DFT results

revPBE+D3(BJ)+SOC gives a sheet of PbSiCS [R3m] (2 layers thick) (remark: doubtful) an E_vac − E_VBM of 4.07 eV.

DFT-PBE predicts that a (100) slab of ordered Cd0.8Zn0.2Te [Imm2] (6.9-Å-thick slab) has a surface energy of 0.22 J/m^2.

DFT-PBEsol predicts that a neutral oxygen monovacancy in Sc2O3 [R-3c] (40 atoms/cell) has an average outward displacement of the defect's nearest neighbors of 0.032 angstrom and a maximum host-atom displacement of 0.042 angstrom.

MACE-MPA-0+D3(BJ) (machine-learned potential) gives Li4InGa3Se8 [R3m] a θD from the mean sound velocity of 209.0 K.